Simulation summary

Crystal & Symmetry & Case & Method & Result \\
\hline
NpO2F2 & R-3m & sheet, 1 layer & r2SCAN+rVV10 & largest spin moment on one atom 1.107 μB \\
trigonal Ta3W4Mo2 intermetallic & P-3m1 & - & PBEsol & lowest optical phonon at the zone centre (negative if imaginary) 106.0 cm⁻¹ \\